Simulation summary

formula & space group & case & theory & remark & formation energy [eV] \\
\hline
Cd2 O1 S1 & Cmc2$_1$ & neutral V$_{O}$, 32 atoms per supercell, pure elements as reference & PBEsol+D3(BJ) & doubtful: it includes the strain energy of another functional's geometry & 3.2 \\